First-principles data

Calculations on the (10-1) surface of KVCl6 (C2/c) with r²SCAN yield an ionization potential of 7.58 eV.